orthorhombic N3Sc2Y (Immm), +0.5% axial strain in the [100] direction by r2SCAN (remark: without LO-TO splitting) => highest-frequency Γ mode without LO–TO splitting 552 cm-1